| Crystal | Symmetry | System | Method | Remark | Result |
|---|---|---|---|---|---|
| K3Au3As2 | R-3m | neutral gold-on-arsenic antisite, pure-element reservoirs, 32-atom supercell | r2SCAN+D3(BJ) | doubtful: it includes the strain energy of another functional's geometry | defect formation enthalpy ΔHf 1.81 eV |
| Ca5AuZn4 | P4/mmm | - | HSE12s | - | electronic DOS in a window of about ±0.4 eV centered on the Fermi energy 0.578 states/eV per atom |
| Hf2ZrNi | P4/mmm | (110) surface, 6.7 Å film | PET-OMat-S (machine-learned potential) | - | surface energy γ 1.48 J/m^2 |
| MgLa2NbO6 | R-3 | (11-20) surface, 8.6 Å film | r²SCAN | - | electronic DOS in a window of about ±0.2 eV centered on the Fermi energy 0.321 states/eV per atom |
| Na2TaVSe4 | P-6m2 | (11-20) surface, t_film = 5.2 Å | r²SCAN | - | mean nearest-neighbour distance 2.560 Å; distance between the top and bottom atomic planes of the slab 4.045 Å; shortest interatomic distance 2.334 Å |
| Mg4Au5Al | P4/mmm | (110) surface, 9.2 Å film | PBEsol | - | surface energy γ 0.93 J/m^2 |
| Y3LuS3O4 | Amm2 | - | PBEsol | - | harmonic mean of the directional hole effective masses 0.852 m_0; mixing energy relative to Y4S3O4 and Lu4S3O4 in the Amm2 structure -2.616 meV/atom |
| Fe4ZnGa | C2/m | (110) surface, t_film = 10.5 Å | PBEsol | doubtful: the result may have an error that comes from the set-up or the analysis | largest on-site spin moment 2.551 μ_B |
| Pt2AgCuAl4 | Pmm2 | Ge substituting for Al (site 4 of 4), 1 in 16 | r²SCAN | - | lattice parameter a 3.844 Å; unit-cell parameter b 3.900 Å; unit-cell edge length c 7.929 Å; average distance from the dopant site to its 12 nearest neighbors 2.788 Å; atomic volume change ΔΩ/Ω0 0.639 % |
| CsZnInP2 | C2/m | - | LDA | doubtful: it includes the strain energy of another functional's geometry | formation energy -0.33 eV per atom |
| Ni9ZnGa2 | P4/mmm | neutral nickel vacancy (site 3 of 4), supercell size: 48 atoms | r²SCAN | - | electronic DOS in a window of about ±0.4 eV centered on the Fermi energy 0.758 states/eV per atom; spin polarisation in the vicinity of the Fermi level -51.28 %; total magnetization of the cell 12.86 μ_B; largest on-site spin moment 0.551 μ_B |
| InGaSe3 | Cmc21 | - | HSE06+D3(BJ) | doubtful: it includes the strain energy of another functional's geometry | formation energy -0.66 eV per atom |
| Ti2Nb2In | - | (010) surface slab, ~11 Å thick, indexed on the ordered crystal's axes, outermost In replaced by Al | PBEsol | - | mean nearest-neighbour distance 2.680 Å; thickness excluding van der Waals radii 8.708 Å; nearest-neighbour distance from a substitution site to the rest of the slab 2.723 Å |
| Ca3N2 | R-3c | (10-10) surface, 7.1 Å film | LDA | - | ionization potential 1.15 eV |
| Mg2Sn2GeO8 | C2/m | silicon substituting for tin, 1 of 4 replaced | PBEsol | - | energy of substitution -3.36 eV |
| Co2AgCu | I4/mmm | - | vdW-DF | - | electronic DOS in a window of about ±0.2 eV centered on the Fermi energy 1.124 states/eV per atom; average band velocity magnitude at EF 2.628 10⁵ m/s; spin polarisation in the vicinity of the Fermi level -73.43 %; largest on-site spin moment 1.697 μ_B |